Simulation summary

- CaCN2 (R-3m), neutral Cu interstitial, 32-atom cell: PBEsol (remark: doubtful: the cell isn't fully relaxed) calculated widest DOS gap near the Fermi level E_F 1.672 eV, calculated E_LUMO − E_HOMO 0.000 eV
- wurtzite MgTe (P63mc), P substituting for Te, under -0.75% of biaxial strain in the (0001) plane, 12.5% P: PBE+D4 calculated widest DOS gap near the Fermi level E_F 2.087 eV, calculated E_LUMO − E_HOMO 0.000 eV [experimental value: undoped MgTe (β, wurtzite, P63mc): band gap 3.49 eV (direct)]
- In2GaAlO6 (Cm): HSE06@PBE calculated widest DOS gap near the Fermi level E_F 3.370 eV, calculated E_LUMO − E_HOMO 3.370 eV
- Pb2TiHfO6 (Pmm2), neutral oxygen self-interstitial, simulation box of 30 atoms: revPBE calculated widest DOS gap near the Fermi level E_F 1.495 eV, calculated E_LUMO − E_HOMO 1.495 eV
- chalcopyrite BeSiN2, carbon replacing nitrogen, 1 out of 16: HSE06 calculated widest DOS gap near the Fermi level E_F 2.024 eV, calculated E_LUMO − E_HOMO 1.197 eV, total spin moment per cell 1 μ_B, maximum local spin moment 0.354 μ_B
- CdTe (P3m1), neutral tellurium-site vacancy, simulation box of 36 atoms: PBE0@PBE calculated widest DOS gap near the Fermi level E_F 2.655 eV, calculated E_LUMO − E_HOMO 2.655 eV [experimental value: undoped CdTe (F-43m): band gap 1.47 eV (300 K)]
- LiSiNO (Pca21): PBE calculated widest DOS gap near the Fermi level E_F 5.297 eV, calculated E_LUMO − E_HOMO 5.297 eV
- LiBr (I4/mmm), neutral interstitial hydrogen atom, biaxially strained by +2% in the (001) plane, cell of 32 atoms: B3LYP (remark: doubtful) calculated widest DOS gap near the Fermi level E_F 3.166 eV [experimental value: undoped LiBr (NaCl structure, Fm-3m): band gap 7.6 eV]